First-principles data

## trigonal YMoSe3 [P3m1]
DFT-LDA results
calculated bandgap energy: 0.0 eV

## monoclinic YSc4N5 [C2/m]
HSE06 hybrid DFT results
calculated bandgap energy: 1.0 eV